Calculated properties

Within PBE0-D3(BJ) on r2SCAN+rVV10 geometries, the reaction Al-O + H2 → Al-H + H-O of one molecule with one Al-O bond in amorphous Al2SiO5 (at one 1.92 Å bond picked for a low transition state, with the attacked Al bonded to 5 O, and the leaving O to 3 Al at angles of 124° and 127° to the bond) (remark: barely checked against measurements; a learned potential made the glass; probably about 0.2 eV too low, to judge by coupled cluster on molecules; the search is unsure in glasses with a metal) is found to have a transition-state energy relative to the gas-phase molecule and pristine glass of 0.58 eV and an activation energy relative to the molecule's lowest-energy state next to the bond of 0.80 eV.
The reaction Si-Si + NH3 → Si-NH2 + H-Si of one molecule with one Si-Si bond in silicon-rich hydrogenated amorphous silicon nitride (SiN:H) with 13% H (modelled as Si52N56H16) (lowest found in a search over such bonds) was studied in r2SCAN+rVV10 (remark: barely checked against measurements; the glass is a bond-switching model; probably about 0.2 eV too low, to judge by coupled cluster on molecules; a higher saddle may lie on the way), where its transition-state energy relative to the gas-phase molecule and pristine glass equals 0.47 eV.